First-principles data

AlGaTe₃ (space group Cc), biaxial ε_∥ = -1%, (100) plane by PBEsol → calculated energy band gap 0.39 eV